Calculated properties

Q: What does r2SCAN molecular dynamics give for the recoil ejection of Cl from the surface of slab of Si(100)-(2×1) with each dimer atom capped by one H and HCl subsequently added at an areal density of 3.4 nm⁻² (4.685 eV primary knock-on atom Cl in the topmost position, 1 Cl–Si bond to the slab, directed along the normal toward vacuum, 1.18 nm² cell, 0 K, one simulation)?
A: The greatest force pulling the Cl back is 2.78 eV/Å, the rise of the Cl at the greatest force is 1.98 Å, the angle of its flight from the normal (as the Cl3Si comes clear) is 37 degrees, the kinetic energy of its lateral motion (as the Cl3Si comes clear) is 0.10 eV, the kinetic energy of its rotation and vibration (as the Cl3Si comes clear) is 0.58 eV and the kinetic energy of the slab (as the Cl3Si comes clear) is 0.35 eV.